DFT results

Calculations on polar orthorhombic (Pca21) Hf0.75Zr0.25O2 with Ge on 6.25% of the cation sites (stress-free, one quasi-random Hf23Zr7Ge2O64 cell, single domain, axis 1 the long one and 3 along the polarization as counted from fluorite) with r2SCAN+rVV10 (remark: not checked against measurements; uncertain, as one strain is very soft) yield a piezoelectric constant d33 of -2.3 pm/V, a piezoelectric constant d31 of -7.0 pm/V, a piezoelectric constant d32 of -1.7 pm/V, a piezoelectric constant d15 of -7.3 pm/V and a piezoelectric constant d24 of 8.6 pm/V.
Calculations on polar orthorhombic (Pca21) HfO2 with Y on 12.5% of the cation sites and W on 6.25% of the cation sites (stress-free, one quasi-random Hf26Y4W2O64 cell, single domain, axis 1 the long one and 3 along the polarization as counted from fluorite) with r2SCAN (remark: not checked against measurements) yield a piezoelectric constant d33 of -2.2 pm/V, a piezoelectric constant d31 of -6.7 pm/V, a piezoelectric constant d32 of -1.6 pm/V, a piezoelectric constant d15 of -5.2 pm/V, a piezoelectric constant d24 of 6.1 pm/V and a piezoelectric constant d33,f of a clamped film (along c) of -4.33 pm/V.
With r2SCAN+rVV10, we obtain for wurtzite AlN with As on 2.08% of the anion sites (stress-free, Al48N47As cell, single domain) (remark: this method missed its lab check) a piezoelectric constant d33 of 5.3 pm/V, a piezoelectric constant d31 of -2.1 pm/V, a piezoelectric constant d15 of -2.6 pm/V and a piezoelectric constant d33,f of a clamped film (along c) of 4.09 pm/V.
With r2SCAN, we obtain for polar orthorhombic (space group No. 29) ZrO₂ co-substituted with Y (12.5% of cation sites) and Si (6.25% of cation sites) plus compensating O-site vacancies (3.12% of O sites) (stress-free, one quasi-random Zr26Y4Si2O62 cell, single domain, axis 1 the long one and 3 along the polarization as counted from fluorite) (remark: not checked against measurements) a piezoelectric constant d33 of -1.7 pm/V, a piezoelectric constant d31 of 0.0 pm/V, a piezoelectric constant d32 of -2.2 pm/V, a piezoelectric constant d15 of 1.8 pm/V, a piezoelectric constant d24 of 15.0 pm/V and a piezoelectric constant d33,f of a clamped film (along c) of -2.41 pm/V.
Calculations on wurtzite-structure GaN containing 4.17 at.% lithium and 4.17 at.% tantalum relative to total cations (stress-free, one quasi-random Ga44Li2Ta2N48 cell, single domain) with HSE06 (remark: the same calculation in r2SCAN+rVV10 missed its lab check) yield a piezoelectric constant d33 of 3.2 pm/V, a piezoelectric constant d31 of -1.5 pm/V, a piezoelectric constant d15 of -2.8 pm/V and a piezoelectric constant d33,f of a clamped film (along c) of 2.36 pm/V.
Calculations on cation-codoped polar orthorhombic ZrO₂ containing Si (3.12% of cation sites) and Ti (3.12% of cation sites) (stress-free, one quasi-random Zr30SiTiO64 cell, single domain, axis 1 the long one and 3 along the polarization as counted from fluorite) with HSE06 (remark: not checked against measurements; the polar phase is strongly distorted; functionals disagree widely) yield a piezoelectric constant d33 of -2.3 pm/V and a piezoelectric constant d33,f of a clamped film (along c) of -4.17 pm/V.